a free-standing (100) film of 6 cation layers cut from cubic (Fm-3m) HfO2, with 2 H2O taken up on each face per 25 Å² cell; PBEsol on r2SCAN+rVV10 geometries (remark: not checked against measurements; the film left that phase as it relaxed, and what it became depends on the search; sensitive to the arrangement of H); magnitude of the vacuum-level offset between the two faces: 1.17 eV
Janus monolayer of SnS-type Sn2STe with the SnS half above and the SnTe half below, relaxed from a polar initial structure; HSE06 on r2SCAN+rVV10 geometries (remark: not checked against measurements); computed energy band gap: 1.23 eV
B diffusion along the coincidence interface of Rh(111) with Al-terminated α-Al2O3(0001), 3:1 coincidence cell, rotation angle 30°, Al2O3 strained by -2.2% and -2.2%; DFT (r2SCAN) (remark: this method missed its lab check; an idealized interface; the cell's two interfaces act on each other across the thin layer); barrier to interstitial diffusion of B along [-101]: 1.27 eV; barrier to interstitial diffusion of B along [1-21]: 1.27 eV
β-Si3N4(0001) with 6.0 NH2 and 6.0 NH per nm², etch step (*N)2(*NH)Si(CH3) + HF(g) + H2O(g) → (*N)2SiF(CH3)···*NH2 + H2O(g) (HF adding across the Si-N back bond (to *NH), with H2O as the proton's relay), 1.50 nm² cell; HSE06-D3(BJ)//r2SCAN+rVV10 with a ωB97M-V cluster correction (remark: not checked against measurements; a better way to the gas may need less); desorption energy of the gas-phase product: 0.68 eV